[HSE06-D3(BJ)//r2SCAN+rVV10] hydrogen-terminated silicon (110) with one Si-H bond per top-layer atom, etch step (*Si)(*SiH)2SiF + HF(g) + HF(g) → (*Si)(*SiH)SiF2 + *SiH2 + HF(g) (HF breaking the Si-Si chain bond, with a second HF as the proton's relay), 1.25 nm² cell (remark: its k-points omit Γ, so the gap may be too wide): computed thin-slab energy gap before the reaction step, taking surface states into account = 2.51 eV, highest occupied level of the slab relative to the vacuum level before reaction = -5.69 eV, lowest unoccupied level of the slab relative to the vacuum level before reaction = -3.18 eV, computed E_g of the thin slab at the TS, surface states included = 2.26 eV, computed thin-slab E_gap incl. surface states after reaction and desorption of any volatile product = 2.49 eV, highest occupied energy level of the slab relative to vacuum after the reaction step and removal of any gaseous product = -5.75 eV
[r2SCAN with HSE06 band edges] HfZrO4 in Cmmm, carbon at the zirconium position (C_Zr), with the pure elements as reservoirs (remark: not checked against measurements): formation energy with the Fermi level at midgap = 9.68 eV, ground-state defect charge for E_F − E_V = E_g/2 = 0.00 e
[r2SCAN] monoclinic HfO2, titanium–nitrogen defect pair (Ti_Hf–N_O), charge +2, at a 3-fold site of O, C1 symmetry: d(N–O) at the defect = 1.380 Å, net μ_spin = 1 Bohr magnetons
[HSE06-D3(BJ)//r2SCAN+rVV10] adsorbate-free AlN(11-20), neutral Si atom on Al's site, 1.07 nm² cell (remark: r2SCAN+rVV10 missed its lab check; includes a rearrangement of the surface; the reference has a trapped carrier, so it depends on that one's depth): segregation energy from the fifth atomic layer to the fourth atomic layer (negative if favourable) = -0.23 eV